NaGeB3 (space group Pa-3) was studied in r2SCAN, where its shear modulus equals 86 GPa and its Young's modulus equals 202 GPa.

Within HSE06, NaZn2AlTe4 (space group I-42m) is found to have a computed least direct gap of 2.17 eV.

the U2Cr2C3 (31-1) surface (space group C2/m) was studied in r2SCAN, where its surface energy equals 1.73 J/m².

Within Boltzmann equation in r2SCAN+U, Cu3In2GaO6 (space group P63/mcm) (temperature: 300, grain: 50) is found to have a mean lattice thermal conductivity at 300 K by the Boltzmann equation in r2SCAN+U of 16.87 W/(m K), a lattice thermal conductivity in its worst direction at 300 K by the Boltzmann equation in r2SCAN+U of 16.27 W/(m K), a ratio of the best direction's lattice thermal conductivity to the worst's at 300 K by the Boltzmann equation in r2SCAN+U of 1.05, a mean width of the phonons, as a share of their frequency, at 300 K by the Boltzmann equation in r2SCAN+U of 1.39 %, a share of the lattice thermal conductivity that is tunnelling between modes at 300 K by the Boltzmann equation in r2SCAN+U of 2.38 % and a mean lattice thermal conductivity in r2SCAN+U at 300 K in grains of 50 nm of 6.4 W/(m K).

Within r2SCAN, the CrSi2-type niobium digermanide (11-21) surface is found to have a surface energy of 1.49 J/m².

Na2MgSi (space group P6_3/mmc) was studied in r2SCAN+rVV10, where its bulk modulus equals 32 GPa.

Within r2SCAN, LiCaAsO4 (space group P31c) is found to have a least principal strain coefficient in a field along the polar axis of -0.6 pC/N, a largest coupling of a shear thickness vibration of 5.3 %, a largest transverse coefficient e31,f of a clamped film of 0.56 C/m² and a largest harvesting figure e31,f²/ε of 3.4 GPa.

Within linear response in r2SCAN, BaAl2Ge2 (space group I4/mmm) is found to have an electron-phonon coupling λ of 0.32.

Within r2SCAN+rVV10, the (10-14) surface of NdAlO3 (space group R-3c) (remark: 4f levels left out) is found to have an ionization potential of 6.70 eV.

Within LDA, Lu4NiN3 (space group P4mm) is found to have a formation energy of -1.69 eV per atom.

MgMo2CN2 (space group P6_3/mmc) was studied in PBEsol, where its formation energy equals -0.76 eV per atom.

Within r2SCAN, MgZrRhGa (space group F-43m) is found to have a shear modulus of 50 GPa and a Young's modulus of 134 GPa.

Within PBEsol, ThBeB3 (space group P4/mbm) is found to have a net magnetic moment of 0.00 μB per atom.

Within r2SCAN, with HSE06's ε∞, Gd2W3O12 (gadolinium tungstate) (space group Pbcn) is found to have a static dielectric constant of 6.3.

LiOsPt (space group P3m1) was studied in r2SCAN, where its density equals 15.65 g/cm³, its energy above competing phases equals 112 meV/atom, its cohesive energy equals 5.44 eV/atom and its states at Fermi level equals 0.41 per eV per atom.

Within r2SCAN, PbGeO4 (space group I41/a) is found to have a density of 8.42 g/cm³, an energy above competing phases of 79 meV/atom and a cohesive energy of 4.34 eV/atom.

Y7ScO12 (space group R-3) was studied in HSE06, where its volume equals 14.4 Å³ per atom.

Within HSE06, CaScAsF2 (space group P6_3mc) is found to have a computed band gap of 2.04 eV.

NdIrTe (space group F-43m) was studied in r2SCAN+rVV10, where its shear modulus equals 39 GPa and its Young's modulus equals 105 GPa.

Te2Se (space group C2) was studied in r2SCAN+rVV10, where its net magnetic moment equals 0.00 μB per atom.

Within r2SCAN+rVV10, KBa2Ag3Te6 (space group Immm) is found to have a width of the clear window above the lowest plasmon of 0.00 eV, a width of the hyperbolic range of photon energy of 1.57 eV, a chroma C* of 16, a lightness L* of 49, a redness a* of 11 and a yellowness b* of -12.

Within r2SCAN, Gd3Si3B (space group Imm2) is found to have a bulk modulus of 99 GPa.

Cs2NaNiPd2RhTe6 (space group C2/m) was studied in HSE06, where its computed band gap equals 1.06 eV.

Within r2SCAN, the (210) surface of Ba2AlNbO6 (space group Fm-3m) is found to have a surface energy of 1.22 J/m².